Calculated properties

the Σ5 (310)[001] symmetric tilt grain boundary in fcc Au by DFT (r2SCAN) → largest interstitial site radius, taken to the nearest atomic centre rather than the atom's surface 2.22 angstrom
the (013) twin boundary in MnP-type NiSi by DFT (r2SCAN) → largest interstitial site radius, taken to the nearest atomic centre rather than the atom's surface 2.00 angstrom
Σ53 (6-41)[11-2] symmetric tilt grain boundary in bcc W by DFT (r2SCAN) → largest interstitial site radius, taken to the nearest atomic centre rather than the atom's surface 2.23 angstrom
Σ3 [1-10] asymmetric tilt grain boundary with boundary planes (33-2) and (-1 -1 14) in bcc Mo by DFT (r2SCAN) → largest interstitial site radius, taken to the nearest atomic centre rather than the atom's surface 2.10 angstrom
(0 0 1)/(-2 2 1) asymmetric [110] tilt boundary with a misorientation of 70.5° in CsCl-structured RuAl by DFT (r2SCAN) (remark: without spin, though a magnetic state lies lower) → largest-hole radius (distance to nearest atomic nucleus) 2.12 angstrom
Σ99 (557)[1-10] STGB in FCC copper by DFT (r2SCAN) (remark: a lower structure may exist; may depend on the cell's size) → largest interstitial site radius, taken to the nearest atomic centre rather than the atom's surface 1.91 angstrom
the (111)[1-10] symmetric tilt grain boundary in rutile TiO2 by DFT (r2SCAN) (remark: may depend on the cell's size) → largest interstitial site radius, taken to the nearest atomic centre rather than the atom's surface 1.94 angstrom
Σ3 asymmetric tilt GB in fcc Rh, (11-1) plane of one grain facing (-1-15) of the other, tilt axis [1-10] by DFT (r2SCAN) → largest interstitial site radius, taken to the nearest atomic centre rather than the atom's surface 2.02 angstrom
(31-43) twin boundary in hcp Ru by DFT (r2SCAN) → largest interstitial site radius, taken to the nearest atomic centre rather than the atom's surface 2.14 angstrom
the Σ5 (210)[001] symmetric tilt grain boundary in rock-salt MgO by DFT (r2SCAN) → largest interstitial site radius, taken to the nearest atomic centre rather than the atom's surface 2.44 angstrom
Σ5 (310)[001] symmetric tilt grain boundary in CsCl-type IrAl by DFT (r2SCAN) → largest interstitial site radius, taken to the nearest atomic centre rather than the atom's surface 2.25 angstrom
Σ13 (320)[001] symmetric tilt grain boundary in fluorite CoSi2 by DFT (r2SCAN) (remark: may include another fault beside the boundary; a lower structure may exist; may depend on the cell's size) → largest interstitial site radius, taken to the nearest atomic centre rather than the atom's surface 2.47 angstrom
extrinsic stacking fault on (1 1 1) with displacement vector 1/6[1 1 -2] on each of two planes in fcc Al by DFT (r2SCAN) → largest-hole radius (distance to nearest atomic nucleus) 2.00 angstrom
hcp-Re symmetric tilt GB, GB plane (10-13), tilt axis [1-210] by DFT (r2SCAN) → largest interstitial site radius, taken to the nearest atomic centre rather than the atom's surface 2.08 angstrom
asymmetric 43.2° grain boundary (5 -8 4)/(-10 -2 1) (Σ35) in fcc Ir by DFT (r2SCAN) → largest-hole radius (distance to nearest atomic nucleus) 2.17 angstrom
Σ11 (113)[1-10] symmetric tilt grain boundary in rock-salt TaC by DFT (r2SCAN) → largest interstitial site radius, taken to the nearest atomic centre rather than the atom's surface 2.00 angstrom